Within LAK, TaNbP2 (Pc) (Pc order with 75% unlike pairs) (remark: doubtful: it includes the strain energy of another functional's geometry) is found to have a configurational energy (C2 ordering taken as zero) of 0.147 meV/atom.

Cd2Sn2AsP3 (Fmm2, orthorhombic) was studied in DFT-PBEsol (remark: doubtful: it includes the strain energy of another functional's geometry), where its configurational energy (C2 ordering taken as zero) equals 21.59 meV/atom.

Nb4AsP3 (Cc, monoclinic) (Cc order with 38% unlike pairs) was studied in DFT-r2SCAN (remark: doubtful: it includes the strain energy of another functional's geometry), where its configurational energy (C2 ordering taken as zero) equals -5.111 meV/atom.